With harmonic transition-state theory on RPBE//rev-vdW-DF2, we obtain for OBO* → BO* + O* on Mo(321) a log10 of the forward rate coefficient in s⁻¹ at 200 °C of 5.4, a log10 of the forward rate coefficient in s⁻¹ at 300 °C of 6.8, a log10 of the forward rate coefficient in s⁻¹ at 400 °C of 7.7 and a lg(k_rev/s⁻¹) at 300 °C, site-normalised, unit coverages of 4.8.